Calculations on the neutral Br self-interstitial (Br_i) in tetragonal Sc2PBr3 [P4/mmm] (24 atoms per supercell, pure elements as reference) with MACE-MPA-0 (machine-learned potential) yield a formation energy of 0.12 eV.
Calculations on the neutral Si self-interstitial (Si_i) in trigonal Sn3Ge3Si2 [P3m1] (32 atoms per supercell, pure elements as reference) with MACE-MPA-0 (machine-learned potential) yield a formation energy of 1.81 eV.
With PBE, we obtain for a neutral Rh-on-P antisite in Rh2P [Fm-3m] (24-atom cell, Rh-rich) a formation energy of 2.58 eV.
With LDA, we obtain for a neutral missing Se atom (v_Se) in hexagonal MoTaS2Se2 [P-6m2] (24 atoms per supercell, pure elements as reference) (remark: doubtful: it includes the strain energy of another functional's geometry) a formation energy of 2.63 eV.